First-principles data

RbIBr₆ (P1̄); WC (remark: doubtful: it includes the strain energy of another functional's geometry); formation enthalpy -0.69 eV per atom
V3Fe4Ga (Pmmm); rVV10; mean density of states in a window of roughly ±0.2 eV centred on EF 0.935 states/eV per atom; spin polarization near EF 55.77 %; Hill shear modulus 86.49 GPa; Young's modulus E in the Hill approximation 228.7 GPa; largest local spin magnetic moment μ_spin 1.225 μB; MCA energy (positive for easy-axis anisotropy) -0.005 meV atom⁻¹
LiAgBi₂Se₄ (P2/m); r2SCAN meta-GGA; formation enthalpy -0.57 eV per atom
In₂BP₂As (Cm); r2SCAN meta-GGA; Hill shear modulus 44.70 GPa; Young's modulus E in the Hill approximation 113.1 GPa; VRH Poisson's ratio 0.266; Vickers hardness (empirical model) 6.750 GPa; longitudinal wave velocity of the polycrystalline aggregate 5.310 km s⁻¹
In₂Se (C2/m); HSE06 hybrid DFT (remark: doubtful: it includes the strain energy of another functional's geometry); formation enthalpy -0.32 eV per atom
BaNi₂Si (P6₃/mmc); r2SCAN meta-GGA; mean density of states in a window of roughly ±0.2 eV centred on EF 0.702 states/eV per atom; Hill shear modulus 30.47 GPa; Young's modulus E in the Hill approximation 81.23 GPa; elastic tensor component C11 173.5 GPa; elastic tensor component C12 67.75 GPa; elastic tensor component C13 34.71 GPa
BaLaPd₂As₂ (P3̄m1); MS-PBEl; mean density of states in a window of roughly ±0.2 eV centred on EF 0.254 states/eV per atom
SrCdGeSe₄ (Ama2); DD-RSH-CAM; calculated lowest direct bandgap 2.809 eV; vs observed: band gap 1.9 eV (orthorhombic)
C₁₀H₆Br₂AgI₄N₂ (P1̄); r2SCAN+D3(BJ); longest N bond length in the first coordination shell 1.338 angstrom
C₄H₁₆B₅NO₁₁ (P1); rVV10 (remark: doubtful: the cell isn't fully relaxed); harmonic mean of the directional hole effective masses 8.052 m_0
In₅AsSb₄ (Cmmm); PET-OMAD-S (machine-learned potential); formation enthalpy 0.09 eV per atom
HfW2S8 (P-3m1); AK13 (remark: doubtful); effective mass of electrons 0.77 m_0
ScRhPtSn (I4̄m2), (110) plane strained biaxially by +1.5%; DFT (PBEsol); mean atomic volume 16.9 Å^3/atom
CrTi5MoN7 (R3m); PET-OMat-S (machine-learned potential) (remark: without LO-TO splitting); highest Γ-point phonon frequency 569 1/cm
FePt₄AgGa₂ (P4/mmm); PBEsol+SOC (remark: not the ground state); mean density of states in a window of roughly ±0.2 eV centred on EF 0.679 states/eV per atom; largest local spin magnetic moment μ_spin 2.956 μB; magnitude of the largest atomic orbital magnetic moment 0.085 μB
MgAgAs-type TiPtGe, [001], [110] shear strain component = +2.4%; DFT-LDA (remark: doubtful); effective mass of electrons 0.53 m_0
Hf₂FeNi₉ (P4/mmm); MACE-MPA-0 (machine-learned potential); formation enthalpy -0.35 eV per atom
double perovskite Ba₂LuRuO₆, starting from the R3̄ structure; HSE06 hybrid DFT (remark: not the ground state); formation enthalpy -2.60 eV per atom
SrCu₂Se₄ (I4₁/a), (001) plane strained biaxially by +2.4%; r2SCAN meta-GGA; energy difference ΔE with respect to the unstrained lattice 4.473 meV atom⁻¹; average in-plane stress (tensile positive) 0.989 GPa
Ti₃NbC₂N₂ (R3̄m); optPBE-vdW; mean density of states in a window of roughly ±0.2 eV centred on EF 0.391 states/eV per atom
CoRu (P3̄m1); DFT (PBEsol); mass density 10.99 g/cm^3; nearest-neighbor distance averaged over all atoms 2.386 angstrom; lattice parameter a 4.090 angstrom; cell length c 10.01 angstrom; mean distance d_avg of the 8 nearest atoms from the Ru site 2.539 angstrom
AgAlPbTe₄ (I4̄); r2SCAN meta-GGA; mean density of states in a window of roughly ±0.2 eV centred on EF 0.088 states/eV per atom
NaCdI3 (R-3); HLE17 (remark: doubtful); harmonic mean of the directional hole effective masses 1.385 m_0
PbSrPBr (R3m), [11̄00] axis strained uniaxially by +0.5%; HSE06 hybrid DFT; calculated band gap 1.96 eV